Computed values

Compound & Symmetry & Theory & Remark & Formation energy referenced to the P63/mmc phases of SiO$_2$ and GeO$_2$ [meV atom⁻¹] \\
\hline
SiGeO$_4$ & P6$_3$mc & PBEsol & doubtful: it includes the strain energy of another functional's geometry & 3.903 \\